Simulation summary

tetragonal HfRu₂In (#123), neutral In antisite on the Hf site, 32-atom supercell, elemental reference states; r²SCAN+D3(BJ)-ATM; defect formation energy 1.7 eV
orthorhombic Zr₄C₃O (#65), neutral H interstitial, 32-atom supercell, elemental reference states; PBEsol; defect formation energy 1.1 eV